clean Mo(110) surface, reaction SiMe3(OMe) → C4H11OSi* + H* (by C-H scission; SiMe3(OMe) = methoxytrimethylsilane), cell footprint 1.12 nm², gas pressure set to 10 Pa; transition-state theory on optB88-vdW//r²SCAN+rVV10 (remark: r2SCAN+rVV10 missed its lab check on sticking probabilities; assumes that the H is carried off; with estimated vibrations); base-10 logarithm of the per-site net rate in s⁻¹ at 150 °C, assuming no competing reactions: 4.3; base-10 logarithm of the per-site net rate in s⁻¹ at 250 °C, assuming no competing reactions: 3.8; base-10 logarithm of the per-site net rate in s⁻¹ at 350 °C, assuming no competing reactions: 3.1; base-10 logarithm of the per-site net rate in s⁻¹ at 450 °C, assuming no competing reactions: 2.6
clean W(110) surface, reaction nPrCOOH → C4H7O* + O* + H* (in which further bonds part too; nPrCOOH = butanoic acid), cell footprint 1.13 nm², gas pressure set to 10 Pa; transition-state theory on r²SCAN+rVV10 (remark: this method missed its lab check on sticking probabilities; other bonds change too; the adsorbed molecule has a nearly broken bond; with estimated vibrations); base-10 logarithm of the per-site net rate in s⁻¹ at 150 °C, assuming no competing reactions: 4.4; base-10 logarithm of the per-site net rate in s⁻¹ at 250 °C, assuming no competing reactions: 4.4; base-10 logarithm of the per-site net rate in s⁻¹ at 350 °C, assuming no competing reactions: 4.4; base-10 logarithm of the per-site net rate in s⁻¹ at 450 °C, assuming no competing reactions: 4.3
amorphous SiO2 with 4.1 OH per nm², reaction O-[C4H12NSi]* + AlMe2(OiPr) → O-AlMe(OiPr)* + [C4H12NSi]Me (AlMe2(OiPr) = isopropoxodimethylaluminium) at a full inhibitor layer of bis(dimethylamino)dimethylsilane (bound by SiMe2(NMe2)2 + H* → SiC4H12N* + C2H7N; 2.1 per nm²), less one molecule per cell,, 1.45 nm² cell, gas at 10 Pa; transition-state theory on optB88-vdW//r²SCAN+rVV10 (remark: not checked against measurements; one patch of a glass that a learned potential made; the reference layer relaxed to a lower form; the slab has a lower form; with estimated vibrations); base-10 logarithm of the per-site net rate in s⁻¹ at 150 °C, assuming no competing reactions: -14.8; base-10 logarithm of the per-site net rate in s⁻¹ at 250 °C, assuming no competing reactions: -9.6; base-10 logarithm of the per-site net rate in s⁻¹ at 350 °C, assuming no competing reactions: -7.6
a-Si3N4 surface bearing 4.3 NH2 groups and 4.3 NH groups per nm², reaction Mo(CO)6 → MoC6O6(NH2)* (in which the surface's Si-N bond parts, with what it took from the surface in brackets) at a full inhibitor layer of benzenethiol (bound by PhSH + NH2* → C6H5S* + NH3; 3.4 per nm²), less one molecule per cell,, cell footprint 1.16 nm², gas pressure set to 10 Pa; transition-state theory on rev-vdW-DF2//r²SCAN+rVV10 (remark: not checked against measurements; its edge-sharing tetrahedra may be unusually reactive; one patch of a glass that a learned potential made; the product can fall back, so it assumes a further step that takes 1 s; the slab has a lower form; with estimated vibrations); base-10 logarithm of the per-site net rate in s⁻¹ at 150 °C, assuming no competing reactions: -15.2; base-10 logarithm of the per-site net rate in s⁻¹ at 250 °C, assuming no competing reactions: -12.5; base-10 logarithm of the per-site net rate in s⁻¹ at 350 °C, assuming no competing reactions: -12.2
a-Al2O3 with an OH site density of 7.2 sites/nm², reaction [CH3O3S]* + MoO2Cl2 → Cl* + [CH3O3S]MoO2Cl at a full inhibitor layer of methanesulfonic acid (bound by MeSO3H + OH* → CH3SO3* + H2O; 3.6 per nm²), less one molecule per cell,, cell footprint 1.11 nm², gas pressure set to 10 Pa; transition-state theory on rev-vdW-DF2//r²SCAN+rVV10 (remark: not checked against measurements; one patch of a glass that a learned potential made; the slab has a lower form; with estimated vibrations); base-10 logarithm of the per-site net rate in s⁻¹ at 250 °C, assuming no competing reactions: -6.6; base-10 logarithm of the per-site net rate in s⁻¹ at 400 °C, assuming no competing reactions: -5.3; base-10 logarithm of the per-site net rate in s⁻¹ at 550 °C, assuming no competing reactions: -4.4
bare Ru(0001), reaction HfCpCl3 → Hf(C5H5)Cl2* + Cl* (HfCpCl3 = trichloro(cyclopentadienyl)hafnium) at a full inhibitor layer of acetic acid (bound by AcOH → C2H3O2* + ½ H2; 7.6 per nm²), 1.57 nm² cell, gas at 10 Pa; transition-state theory on rev-vdW-DF2//r²SCAN+rVV10 (remark: not checked against measurements; from a constrained structure, not a true saddle; the final products' energy is unknown; the inhibitors move aside, over an unknown barrier; with estimated vibrations); base-10 logarithm of the per-site net rate in s⁻¹ at 150 °C, assuming no competing reactions: -64.3; base-10 logarithm of the per-site net rate in s⁻¹ at 250 °C, assuming no competing reactions: -52.4; base-10 logarithm of the per-site net rate in s⁻¹ at 350 °C, assuming no competing reactions: -44.3
Cu2O(100) model of the Cu native oxide, with 5.6 bridging OH sites per nm², reaction HfCp2Me2 → Hf(C5H5)2Me* + Me* (with one of the surface's OH pulled off it and onto the Hf in the product's settled form, so that the unit has no bond to the surface; HfCp2Me2 = bis(cyclopentadienyl)dimethylhafnium), cell footprint 1.43 nm², gas pressure set to 10 Pa; transition-state theory on r²SCAN+rVV10 (remark: this method missed its lab check on sticking probabilities; a product has no bond to the surface, and might desorb; the product can fall back, so it assumes a further step that takes 1 s; with estimated vibrations); base-10 logarithm of the per-site net rate in s⁻¹ at 150 °C, assuming no competing reactions: -1.3; base-10 logarithm of the per-site net rate in s⁻¹ at 250 °C, assuming no competing reactions: -1.5; base-10 logarithm of the per-site net rate in s⁻¹ at 350 °C, assuming no competing reactions: -1.7; base-10 logarithm of the per-site net rate in s⁻¹ at 450 °C, assuming no competing reactions: -2.6
hydroxylated monoclinic ZrO2(-111) facet bearing 4.5 bridging OH groups per square nanometer, reaction O-[C6H11]* + Ru(EtCp)2 → O-Ru(EtCp)* + [C6H11]EtCp* (Ru(EtCp)2 = bis(ethylcyclopentadienyl)ruthenium) at a full inhibitor layer of 3-hexyne (bound by hexyne + H* → C6H11*; 3.0 per nm²), cell footprint 1.33 nm², gas pressure set to 10 Pa; transition-state theory on rev-vdW-DF2//r²SCAN+rVV10 (remark: not checked against measurements; from a constrained structure, not a true saddle; the final products' energy is unknown; with estimated vibrations); base-10 logarithm of the per-site net rate in s⁻¹ at 150 °C, assuming no competing reactions: -90.7; base-10 logarithm of the per-site net rate in s⁻¹ at 250 °C, assuming no competing reactions: -73.7; base-10 logarithm of the per-site net rate in s⁻¹ at 350 °C, assuming no competing reactions: -62.2
amorphous Si2N2O surface terminated with 1.7 NH2, 3.4 OH and 3.4 NH groups per nm², reaction O-H* + Si3H8 → O-SiH2(SiH3)* + SiH4, cell footprint 1.18 nm², gas pressure set to 10 Pa; transition-state theory on ωB97M-V//r²SCAN+rVV10 (remark: r2SCAN+rVV10 missed its lab check on sticking probabilities; its edge-sharing tetrahedra may be unusually reactive; one patch of a glass that a learned potential made; the slab has a lower form; with estimated vibrations); base-10 logarithm of the per-site net rate in s⁻¹ at 150 °C, assuming no competing reactions: -13.8; base-10 logarithm of the per-site net rate in s⁻¹ at 250 °C, assuming no competing reactions: -11.4; base-10 logarithm of the per-site net rate in s⁻¹ at 350 °C, assuming no competing reactions: -9.8; base-10 logarithm of the per-site net rate in s⁻¹ at 450 °C, assuming no competing reactions: -8.6
a-Ta2O5 with an OH site density of 4.7 sites/nm², reaction O-H* + MoO2Cl2 → O-MoO2Cl* + HCl, cell footprint 1.27 nm², gas pressure set to 10 Pa; transition-state theory on r²SCAN+rVV10 (remark: this method missed its lab check on sticking probabilities; a higher saddle may lie on the way; a lower path may exist; a proton moves first, over the path's highest saddle; includes a surface proton's move; one patch of a glass that a learned potential made; other bonds change too; the slab has a lower form; with estimated vibrations); base-10 logarithm of the per-site net rate in s⁻¹ at 150 °C, assuming no competing reactions: 4.3; base-10 logarithm of the per-site net rate in s⁻¹ at 250 °C, assuming no competing reactions: 4.2; base-10 logarithm of the per-site net rate in s⁻¹ at 350 °C, assuming no competing reactions: 4.2; base-10 logarithm of the per-site net rate in s⁻¹ at 450 °C, assuming no competing reactions: 4.1
a-HfO2 with an OH site density of 6.7 sites/nm², reaction O-H* + BuCHCH2 → O-(BuCHCH2·H)* (BuCHCH2 = 1-hexene), cell footprint 1.19 nm², gas pressure set to 10 Pa; transition-state theory on HSE06-D3(BJ)//r²SCAN+rVV10 (remark: r2SCAN+rVV10 missed its lab check on sticking probabilities; includes a surface proton's move; one patch of a glass that a learned potential made; the product can fall back, so it assumes a further step that takes 1 s); base-10 logarithm of the per-site net rate in s⁻¹ at 150 °C, assuming no competing reactions: -13.5; base-10 logarithm of the per-site net rate in s⁻¹ at 250 °C, assuming no competing reactions: -11.4; base-10 logarithm of the per-site net rate in s⁻¹ at 350 °C, assuming no competing reactions: -10.3; base-10 logarithm of the per-site net rate in s⁻¹ at 450 °C, assuming no competing reactions: -10.7
Si0.5Ge0.5(100)-(2×1), with one H on each dimer atom, reaction PCl3 → PCl2* + Cl* (opening one of the surface's Si-Ge bonds), 1.22 nm² cell, gas at 10 Pa; transition-state theory on rev-vdW-DF2//r²SCAN+rVV10 (remark: this method missed its lab check on sticking probabilities; a lower path may exist; one random arrangement of the alloy; with estimated vibrations); base-10 logarithm of the per-site net rate in s⁻¹ at 150 °C, assuming no competing reactions: -12.6; base-10 logarithm of the per-site net rate in s⁻¹ at 250 °C, assuming no competing reactions: -10.2; base-10 logarithm of the per-site net rate in s⁻¹ at 350 °C, assuming no competing reactions: -8.6; base-10 logarithm of the per-site net rate in s⁻¹ at 450 °C, assuming no competing reactions: -7.6